DFT results

Crystal & Space group & Theory & Formation enthalpy [eV atom⁻¹] \\
\hline
Pd2TeCl2 & Imm2 & optB86b-vdW & -0.42 \\